Simulation summary

formula; space group; functional; energy of formation [eV/atom]
Mn3CuAl4; Pmmm; DFT (r2SCAN); -0.3
CaNi4C; P6/mmm; DFT (r2SCAN); -0.1